Calculated properties

Formula  Space group  Method  Result
LaYSbO2  I4mm  r²SCAN  states at Fermi level with spin-orbit coupling 0.15 per eV per atom
Pd5AuBi  P4/mmm  r²SCAN  states at Fermi level with spin-orbit coupling 0.60 per eV per atom
YAu3Ga2  C2/m  r²SCAN  resistivity times mean free path along worst axis 30.3 ×10⁻¹⁶ Ω m²
RbCoCl$_3$  P6$_3$/mmc, No. 194  r2SCAN+U+rVV10  bulk modulus 24 GPa
Y$_3$ZnSn$_3$  C2/m, No. 12  r²SCAN  states at the Fermi level per eV per atom of its element (Y 4d) 0.75; states at the Fermi level per eV per atom of its element (Zn 3d) 0.013; states at the Fermi level per eV per atom of its element (Sn 5s) 0.017; states at the Fermi level per eV per atom of its element (Sn 5p) 0.24
CsCaPO4  P21/m  r²SCAN  nearest neighbours (P–O) 1.54 Å; nearest neighbours (Ca–O) 2.35 Å; nearest neighbours (Cs–O) 3.01 Å
Na$_4$CdGe$_2$Se$_6$  C2, No. 5  r2SCAN shifted to the HSE06 gap  refractive index at long wavelengths 2.36; electronic permittivity 5.57; refractive index at 589 nm 2.53; birefringence at long wavelengths 0.132; birefringence at 589 nm 0.143; Abbe number 9.3
ScH$_3$  Fm-3m, No. 225  r²SCAN  mean Bader basin volume (Sc) 9.3 Å³; mean Bader basin volume (H) 5.8 Å³
NbCuGeSi  P4/nmm, No. 129  r²SCAN  shear modulus 98.8 GPa; Young's modulus 247 GPa; Poisson ratio 0.25; density 7.33 g/cm³; hydrostatic bulk modulus 162 GPa; universal anisotropy index 0.26
MgHf$_5$Ru$_6$  Immm, No. 71  r²SCAN  reflectance (450 nm) 45 %; reflectance (550 nm) 48 %; reflectance (633 nm) 51 %; reflectance (650 nm) 50 %
PbNi$_2$F$_9$  C2, No. 5  r2SCAN+U  mean electron effective mass 4.20 electron masses
Ca$_2$TeS  P6$_3$/mmc, No. 194  r2SCAN+rVV10  field gradient Vzz (Ca) -0.149 ×10²¹ V/m²; field gradient's asymmetry (Ca) 0.00; quadrupole coupling size (Ca) 0.147 MHz; highest NQR line (Ca) 0.032 MHz; field gradient Vzz (Te) 8.17 ×10²¹ V/m²; field gradient's asymmetry (Te) 0.00